First-principles data

According to rVV10, neutral antisite Se on the Sb sublattice (Se_Sb) in SbSeCl (space group P2₁/m) (24-atom supercell, elemental reference states) has a formation energy of 1.77 eV. According to PBEsol, a neutral Ga vacancy (site 3 of 5) in InGa5Sb6 (space group P3m1) (48-atom cell, from the pure elements) (remark: doubtful) has a formation energy of 1.87 eV. At the MACE-MPA-0 (machine-learned potential) level, a neutral missing In atom (v_In) (site 2 of 4) in CuIn₅Se₈ (space group C2) (28-atom supercell, elemental reference states) shows a formation energy of 3.18 eV. According to HSE06, a neutral missing Ni atom (v_Ni) in TiNiSi (space group P-62m) (27-atom supercell, elemental reference states) (remark: doubtful: it includes the strain energy of another functional's geometry) has a formation energy of 2.68 eV. According to r²SCAN, neutral antisite Ga on the Cu sublattice (Ga_Cu) in PdCuGaO₄ (space group Imma) (28-atom supercell, elemental reference states) has a formation energy of -2.02 eV. According to r2SCAN+SOC, neutral antisite Ca on the In sublattice (Ca_In) in CaInGe (space group P6₃/mmc) (36-atom supercell, elemental reference states) (remark: doubtful: it includes the strain energy of another functional's geometry) has a formation energy of 0.31 eV. At the SCAN level, a neutral missing Ge atom (v_Ge) (site 1 of 3) in Ge₇C (space group R3m) (-1.6% biaxial (111) strain, 32-atom supercell, Ge-rich conditions) (remark: doubtful: it includes the strain energy of another functional's geometry) shows a formation energy of 1.63 eV. According to HSE06, neutral interstitial Sc (Scᵢ) in Sc₆Sb₂P (space group P-62m) (27-atom supercell, elemental reference states) (remark: doubtful: it includes the strain energy of another functional's geometry) has a formation energy of 3.73 eV. According to PBEsol, a neutral missing Sc atom (v_Sc) (next to 2 Sb and 4 Te) in Sc₅SbTe₄ (space group I4/m) (30-atom supercell, elemental reference states) has a formation energy of 0.84 eV. At the PBEsol level, a neutral Sn-on-Pt antisite in SnPtO4 (space group P2/m) (24-atom cell, from the pure elements) shows a formation energy of -3.55 eV. At the TPSS level, a neutral missing Hf atom (v_Hf) in Hf₆Zr₂N (space group Fm-3m) (36-atom supercell, elemental reference states) (remark: doubtful: it includes the strain energy of another functional's geometry) shows a formation energy of 3.01 eV. According to HSE06+D3(BJ), a neutral missing S atom (v_S) (site 1 of 2) in Sb₆S₂Se₄Te₃ (space group P1) (30-atom supercell, elemental reference states) (remark: doubtful: it includes the strain energy of another functional's geometry) has a formation energy of 1.88 eV.